DFT results

Na2GeO3 (sodium germanate) in Cmc21 was studied in r2SCAN (remark: doubtful: it includes the strain energy of another functional's geometry), where its E_form equals -1.98 eV per atom.
C1 Cr2 N3 Ti2 in Cmmm ((1+1) SL) was studied in MACE-MPA-0 (machine-learned potential), where its E_form equals -0.98 eV per atom.
Within r2SCAN, Cd4BiAsCl2 in P3m1 (1 + 1 superlattice) (remark: doubtful: it includes the strain energy of another functional's geometry) is found to have an E_form of -0.39 eV per atom.
Within AM05, B2 Co1 Fe1 in Pmn21 (remark: doubtful: it includes the strain energy of another functional's geometry) is found to have an E_form of -0.45 eV per atom.